At the DD-PBE0 on HSE06 geometries level, a complex of a Be substitutional on B and an interstitial H atom in BN in F-43m (q = -1, S = 1/2, approximately C_3v symmetry) (remark: this charge is never the stable one) shows a total boron spin population of 0.14 electrons, a total beryllium spin population of 0.01 electrons, a total hydrogen spin population of 0.47 electrons and a total nitrogen spin population of 0.38 electrons. At the PBEsol on HSE06 geometries level, a complex of a B substitutional on Mg and a Li substitutional on Mg in MgO in Fm-3m (net charge -1, electron spin 1/2, roughly Cs local symmetry) shows a total boron spin population of 0.52 electrons, a total lithium spin population of 0.01 electrons, a total magnesium spin population of 0.15 electrons and a total oxygen spin population of 0.32 electrons. According to r2SCAN on HSE06 geometries, B on Si's site next to a vacancy of O in HfSiO4 in I41/amd (charge +2, spin 1/2, about Cs symmetry) has a total boron spin population of -0.02 electrons, a total hafnium spin population of -0.01 electrons, a total oxygen spin population of 1.03 electrons and a total silicon spin population of 0.00 electrons.